Computed values

Crystal	Symmetry	Case	Functional	Remark	Result
Ti5Co3	P6_3/mcm, No. 193	neutral Ti_Co center, 32-atom cell, Co-rich	TM	doubtful: it includes the strain energy of another functional's geometry	formation energy E_f 2.0 eV
Zr2CoNi	P2_1/m, No. 11	(010) face, 4.0 Å film	PBEsol	-	surface energy per unit area 2.1 J/m2
MgRh4Se8	F-43m	-	r²SCAN	-	E_f -0.6 eV per atom
Ba2MgPd4Sb3	P-4m2, No. 115	neutral C_i center, 30-atom cell, from the pure elements	MACE-MPA-0 (machine-learned potential)	-	formation energy E_f 2.8 eV
CaPb2O2Cl2	-	neutral V_Cl center in a sheet, 35-atom cell	r2SCAN+rVV10	doubtful	EA 3.1 eV
Y3PdNiCuAl3	P3, No. 143	neutral V_Y center, 27-atom cell	HSE06	-	DOS within ~0.4 eV of EF 0.536 states/eV per atom
ordered PuAs0.75P0.25	Pm-3m, No. 221	-	PBEsol	-	computed E_gap 0.0 eV
Ba3Cu2O5	Immm, No. 71	(010) face, 8.1 Å film	BEEF-vdW	-	WF 3.5 eV
Pd2Cu7Sn3	Imm2, No. 44	-	BEEF-vdW	doubtful: it includes the strain energy of another functional's geometry	E_f -0.1 eV per atom
Ag3Ga2	R-3, No. 148	(10-11) face, 12.0 Å film	HSE06	doubtful: it includes the strain energy of another functional's geometry	surface energy per unit area 0.5 J/m2
C15 NbCr2	Fd-3m	Sc substituting for Nb, 1 in 8	PET-OMAD-S (machine-learned potential)	-	substitutional energy 0.2 eV
ZrSnS3Se	Pmn21	neutral Zr interstitial, 24-atom cell	LDA	-	computed E_LUMO − E_HOMO 0.000 eV
SrAu2P	I-4m2, No. 119	(100) face, 4.3 Å film	PBEsol	-	surface energy per unit area 0.8 J/m2
Sr2ZnNBi	P2_1/m, No. 11	(010) face, 6.3 Å film	HSE06	-	surface energy per unit area 0.7 J/m2
Ti2Pd9Ge	P4/mmm	Zn substituting for Pd (site 3 of 4), 1 in 36	r2SCAN+SOC	-	DOS within ~0.4 eV of EF 0.455 states/eV per atom
cubic perovskite SrTiO3	-	Re_Sr center, 1 in 8	PBEsol	doubtful: the cell's symmetry or starting geometry may have kept it from a lower structure	substitutional energy 11.4 eV
Mg2Rh6C	Fm-3m, No. 225	-	r2SCAN+D3(BJ)	-	DOS within ~0.2 eV of EF 0.668 states/eV per atom
CuRuBr6	C2/m, No. 12	nanosheet, 1 layer	HSE06+D3(BJ)	doubtful: this k-mesh is coarse for a metal	EA 5.8 eV
SrMoF6	R-3, No. 148	-	PBEsol	doubtful: the average over energy may be far from the value at the Fermi level itself, and can even change the other way	DOS within ~0.4 eV of EF 0.515 states/eV per atom
Mg4Sn3	Immm	(100) surface, 4.9 Å film	PBEsol	-	surface energy per unit area 0.7 J/m2
AgHg2BS4	Pmn21	Au substituting for Hg, 1 in 8	r²SCAN	-	substitutional energy 0.9 eV
CuAl2-type Ta2Ni	I4/mcm, No. 140	Pt_Ni center, 1 in 8	AM05	doubtful: it includes the strain energy of another functional's geometry	substitutional energy -0.6 eV
double perovskite Ba2ZnReO6	-	Pb_Ba center, 1 in 8	PBEsol	-	M_tot per cell 4 μB; largest atomic spin magnetic moment 0.488 μB
AuCu3Zn4	P4/mmm, No. 123	In_Zn center, 1 in 16	r²SCAN	-	substitutional energy 0.5 eV
Ni2Ge	P-62m, No. 189	Zn_Ge center (site 1 of 2), 1 in 9	r2SCAN+rVV10+SOC	-	substitutional energy 0.8 eV
Ir4Pb3Ge	Pmm2	-	r2SCAN-L	doubtful: it includes the strain energy of another functional's geometry	E_mix (ref. IrGe and IrPb, both Pnma) 49.13 meV atom⁻¹
Ni2AgTe3	P-3m1, No. 164	neutral Ni_i center, 36-atom cell, from the pure elements	PBEsol	-	formation energy E_f -0.1 eV
Pd3Sb2	Ibam, No. 72	-	HSE06	-	computed E_gap 0.0 eV
Fe2Ir3Zn	P4/mmm, No. 123	(101) face, 10.4 Å film	LDA	doubtful: it includes the strain energy of another functional's geometry	surface energy per unit area 3.3 J/m2
CuWO4	P2_1/c, No. 14	(001) face, 10.5 Å film	N12	not the ground state; doubtful: it includes the strain energy of another functional's geometry	surface energy per unit area 0.4 J/m2
Li2CrCl4	C2/c, No. 15	K_Li center (6-fold site), 1 in 8	LDA	not the ground state	computed width of the largest electronic gap close to EF 0.817 eV; computed E_LUMO − E_HOMO 0.316 eV
Nb2RuCo3	P6_3/mmc, No. 194	-	r²SCAN	-	DOS within ~0.4 eV of EF 1.148 states/eV per atom; spin polarization near the Fermi level -14.78 %; largest atomic spin magnetic moment 1.594 μB